DFT results

Q: What does RPBE + transition-state theory with r2SCAN vibrations give for VSi2 [P6222] (0.2 at.% excess Si) (remark: the same calculation in r2SCAN missed its lab check on diffusion in compounds; leaves out a mechanism that could be faster; a lower path may exist)?
A: The Arrhenius activation energy of the basal-plane mass-transport diffusion coefficient of Si (not the tracer coefficient) at 300 °C is 3.43 eV, the log10 of the mass-transport (not tracer) diffusion coefficient of Si in cm²/s at 100 °C in the basal plane is -45.8, the log10 of the mass-transport (not tracer) diffusion coefficient of Si in cm²/s at 300 °C in the basal plane is -29.7 and the log10 of the mass-transport (not tracer) diffusion coefficient of Si in cm²/s at 400 °C in the basal plane is -25.2.

Q: What does r2SCAN + transition-state theory with r2SCAN vibrations give for scandium monosilicide [Cmcm, no. 63] (stoichiometric composition) (remark: this method missed its lab check on diffusion in compounds; a lower path may exist)?
A: The Arrhenius activation energy of the c-axis mass-transport diffusion coefficient of Si (not the tracer coefficient) at 300 °C is 2.81 eV, the log₁₀(D_c / cm² s⁻¹) for net Si transport at 100 °C (non-tracer) is -39.2, the log₁₀(D_c / cm² s⁻¹) for net Si transport at 300 °C (non-tracer) is -26.0, the log₁₀(D_c / cm² s⁻¹) for net Si transport at 400 °C (non-tracer) is -22.3, the pre-exponential factor of the net-transport (non-tracer) diffusion coefficient of Si along the c axis is 0.05 cm²/s and the ΔV* for Si diffusion ∥ c (net transport, not tracer) is 0.84 atomic volumes.